First-principles data

* Nb2Pt3(001) slab (#71), film thickness 7.1 Å: r²SCAN+SOC DOS near E_F (about ±0.2 eV) 1.400 states/eV per atom
* ordered GeS0.375Te0.625 (#6), Sb_Te (site 1 of 5), site fraction 1/10: rMS-RPBEl (remark: doubtful: it includes the strain energy of another functional's geometry) substitution energy E_sub 0.59 eV
* NbIrIn (#189): DFT (LDA) (remark: doubtful: it includes the strain energy of another functional's geometry) formation energy from the elements -0.29 eV/atom
* VW(001) slab (#129), film thickness 12.2 Å: DFT (r2SCAN) DOS near E_F (about ±0.2 eV) 1.265 states/eV per atom